Computed values

r2SCAN meta-GGA run on intermetallic Ni5Pt4Au in P4/mmm finished: calculated bandgap = 0.0 eV
r2SCAN+rVV10 run on rubidium indium actinium chloride Rb2InAcCl6 in P21/c finished: average volume of rubidium atoms by Bader partitioning = 28.9 Å³, average volume of indium atoms by Bader partitioning = 31.2 Å³, average volume of actinium atoms by Bader partitioning = 24.5 Å³, average volume of chlorine atoms by Bader partitioning = 37.8 Å³
r2SCAN meta-GGA run on Y2In3Sn3 in Pmmm finished: plasma frequency = 6.36 eV, Fermi-surface rms average of v_F = 9.45 ×10⁵ m/s, figure of merit ρ_0λ = 12.3 ×10⁻¹⁶ Ω m², min. plasma freq. = 6.33 eV, largest principal plasma frequency = 6.40 eV, resistivity × MFP along the best axis = 12.2 ×10⁻¹⁶ Ω m²
r2SCAN meta-GGA run on B2CuO6Sn in P-1 finished: CBM effective mass = 20.00 m₀
r2SCAN meta-GGA run on WMoCr4 in F-43m finished: W-5d N(E_F) per eV per W atom = 1.43, Mo-4d N(E_F) per eV per Mo atom = 1.61, Cr-3d N(E_F) per eV per Cr atom = 1.15
r2SCAN meta-GGA run on La3Mg2O14Sb3 in R-3m finished: pressure coefficient of the band gap dE_g/dP = 44.4 meV/GPa, calculated slope of E_g versus the natural logarithm of volume = -7.10 eV, calculated V(∂E_g^dir/∂V) = -7.04 eV, bulk modulus under hydrostatic loading = 160 GPa
r2SCAN meta-GGA run on Ag6SnSb in Pmm2 finished: σ_abs/V for a small spherical nanoparticle in water at λ = 400–700 nm = 13 μm²/μm³, σ_abs/V for a small spherical nanoparticle in water at λ = 700–1350 nm = 4.7 μm²/μm³
r2SCAN meta-GGA run on intermetallic BaRh2In2 in P4/nmm finished: B_0 = 81 GPa